According to HSE06 (partly with r²SCAN force constants) + T-matrix and Boltzmann transport, arsenic incorporated on the oxygen sublattice in monoclinic hafnium dioxide (3-fold O site, q = +5, relaxed to an off-site As_i–V_O-like geometry, no phonon–carrier scattering, defect density 1e20 cm⁻³, a < b < c setting) (remark: the same calculation in r2SCAN missed its lab check on dopants that give free carriers; the defect's scattering is probably a little low; the host's anharmonic force constants fit less well than usual) has an a-axis phonon thermal conductivity at 300 K of 8.85 W/(m K), a lattice thermal conductivity along the b axis at 300 K of 8.91 W/(m K) and a phonon thermal conductivity normal to the (001) plane at 300 K of 7.74 W/(m K).